DFT results

r²SCAN predicts that interstitial hydrogen in amorphous indium magnesium oxide (In:Mg = 5:1) (145-atom supercell, sample 2) (remark: a learned potential made the glass; not checked against measurements) has a ⟨E⟩ over all O sites minus E of the most stable configuration found, charge state +1 of 1.08 eV and a root-mean-square deviation of the site energy from its mean over all O sites, q = +1 of 0.44 eV.